With rev-vdW-DF2, we obtain for a 4-layer stack of BN in Ab Bc Ca Ab stacking (sites lettered from the bottom, anions in capitals, doped by two symmetric gates, carriers at 300 K, atoms held fixed) (remark: not checked against measurements) a carrier density in layer 3 from the bottom normalized to the total of 1×10¹³ holes/cm² of 0.03, a carrier density in layer 4 from the bottom normalized to the total of 1×10¹³ holes/cm² of 0.01, a carrier density in layer 1 from the bottom normalized to the total of 0.3×10¹³ holes/cm² of 0.90, a carrier density in layer 2 from the bottom normalized to the total of 0.3×10¹³ holes/cm² of 0.09, a carrier density in layer 3 from the bottom normalized to the total of 0.3×10¹³ holes/cm² of 0.01 and a carrier density in layer 4 from the bottom normalized to the total of 0.3×10¹³ holes/cm² of 0.00.